Compound	Symmetry	Method	Bulk modulus K [GPa]
monoclinic Au2Al2SeS3	Cm	PBEsol	33